At the HSE06 level, Mg2N2Sr (P-3m1) shows a net moment of 0.0 μB per atom.